DFT results

formula & symmetry & case & method & result \\
\hline
Na$_{2}$ThPuN$_{4}$ & #10 & - & r2SCAN shifted to the HSE06 gap & refractive index at 589 nm 2.37 \\
orthorhombic K2Pd3US6 & No. 69 & - & r2SCAN & energy of formation including the spin-orbit interaction -1.128 eV per atom \\
Ca$_{2}$AuGeSi$_{2}$ & #69 & 197Au Mössbauer spectrum & r2SCAN & Mössbauer quadrupole splitting of gold 3.65 mm/s; V$_{zz}$ at the Au nucleus 33.7 ×10²¹ V/m²; Au-site field-gradient asymmetry parameter 0.35 \\
LaTaN$_{3}$ & #8 & - & r2SCAN & root-mean-square displacement of nitrogen atoms along a at 298 K 0.073 Å; N rms displacement from equilibrium along b, ⟨u_b²⟩^(1/2), at 298 K 0.070 Å; N c-axis RMS displacement at 298 K 0.079 Å \\